{"formula": "orthorhombic LaMgGa2", "sg": "Pnma, orthorhombic", "xc": "DFT-r2SCAN", "states at the Fermi level [per eV per atom]": 0.42}
{"formula": "monoclinic CrZrTe4", "sg": "P2/m, monoclinic", "xc": "r2SCAN+rVV10", "states at the Fermi level [per eV per atom]": 0.38}
{"formula": "rhombohedral Y2PtAl6Si4", "sg": "R-3m, rhombohedral", "xc": "DFT-r2SCAN", "states at the Fermi level [per eV per atom]": 0.21}
{"formula": "Pd2Cu2Ag2Au", "sg": "C2/m", "xc": "DFT-r2SCAN", "states at the Fermi level [per eV per atom]": 0.28}
{"formula": "hexagonal Ca2Cu3Si", "sg": "P63/mmc, hexagonal", "xc": "DFT-r2SCAN", "states at the Fermi level [per eV per atom]": 0.42}
{"formula": "Nb4ZnGe", "sg": "P4/mcc", "xc": "DFT-r2SCAN", "states at the Fermi level [per eV per atom]": 0.58}
{"formula": "orthorhombic Y7Ru2Se2", "sg": "Imm2, orthorhombic", "xc": "DFT-r2SCAN", "states at the Fermi level [per eV per atom]": 0.54}
{"formula": "Ta3CAs", "sg": "Cmcm", "xc": "DFT-r2SCAN", "states at the Fermi level [per eV per atom]": 0.39}
{"formula": "orthorhombic La2Fe2In", "sg": "Immm, orthorhombic", "xc": "DFT-r2SCAN", "states at the Fermi level [per eV per atom]": 0.77}
{"formula": "orthorhombic Y4IrSn3", "sg": "Pmm2, orthorhombic", "xc": "DFT-r2SCAN", "states at the Fermi level [per eV per atom]": 0.66}
{"formula": "hexagonal Hf3NiZn2Al3", "sg": "P-62m, hexagonal", "xc": "DFT-r2SCAN", "states at the Fermi level [per eV per atom]": 0.31}
{"formula": "YCuAuIn", "sg": "F-43m", "xc": "DFT-r2SCAN", "states at the Fermi level [per eV per atom]": 0.35}
{"formula": "monoclinic ordered Sr1.5Ca3.5Pt2", "sg": "C2/m, monoclinic", "xc": "DFT-r2SCAN", "states at the Fermi level [per eV per atom]": 0.59}
{"formula": "YAuSb", "sg": "P63/mmc", "xc": "DFT-r2SCAN", "states at the Fermi level [per eV per atom]": 0.039}
{"formula": "tetragonal Mg5PdAl", "sg": "P4/mmm, tetragonal", "xc": "DFT-r2SCAN", "states at the Fermi level [per eV per atom]": 0.34}
{"formula": "monoclinic Ni5CoTe12", "sg": "C2/m, monoclinic", "xc": "r2SCAN+rVV10", "states at the Fermi level [per eV per atom]": 0.50}